Computed values

compound	system	method	remark	calculated E<sub>LUMO</sub> − E<sub>HOMO</sub> of the doped cell over the sampled k-points [eV]
GaP:O (F-43m, N_O = 7.7×10²⁰ cm⁻³, 3.12% of P sites)	periodically repeated neutral dopants, lattice constants fixed at the undoped r2SCAN values, no SOC	TASK on r2SCAN geometries	not checked against measurements; a negative gap means that bands overlap	-0.167
P63mc 4H-SiC with 2.78% Pb occupancy of the C sublattice (1.3×10²¹ cm⁻³)	periodically repeated neutral dopants, h site coordinated by 4 Si, r2SCAN lattice constants of the pristine host, site symmetry 3m, no SOC	TASK on r2SCAN geometries	not checked against measurements; another form is close in energy, and other methods may prefer it; other states lie between the host-like edges	1.166